Calculated properties

At the RPBE on r2SCAN geometries level, silicon diffusion via vacancies in CuAl₂ (#140) (Al-site substitutional–vacancy pair, vacancy also on the Al site) (remark: not checked against measurements; an upper bound; activation energies built on it missed their lab check) shows a migration barrier in all three dimensions of 0.74 eV and a peak energy of the highest impurity–vacancy exchange step, measured from the most strongly bound impurity–vacancy pair of 0.73 eV.
According to r2SCAN, Mo_Si–V_Si defect complex in Mo₃Si (#223) (remark: this method missed its lab check on diffusion in compounds) has a migration barrier of 4.01 eV, an E_a of diffusion including the defect formation energy, stoichiometric compound at 300 °C of 8.95 eV and a migration energy referenced to the lowest-energy metastable state on the migration path of 3.39 eV.
At the r2SCAN level, gallium hopping between interstitial positions in HfZrO₄ (#7) (an ordered alloy, path: the lowest for long-range travel along one line, charge +1) (remark: not checked against measurements) shows a migration barrier of 1.66 eV.
According to r2SCAN, Al_Pd–V_Pd defect complex in Pd₂Al₃ (#164) (remark: this method missed its lab check on diffusion in compounds; a lower path may exist) has an activation energy for migration within the ab plane of 1.99 eV, a basal-plane diffusion activation energy Q, E_f + E_m, stoichiometric composition at 300 °C of 3.44 eV, an activation energy for basal migration, measured from the lowest-lying metastable configuration on the path of 1.85 eV, a migration barrier along c of 2.65 eV, an activation enthalpy for diffusion parallel to c, ΔH_f + ΔH_m, at stoichiometry and 300 °C of 4.10 eV and an activation energy for c-axis migration, measured from the lowest-lying metastable configuration on the path of 2.50 eV.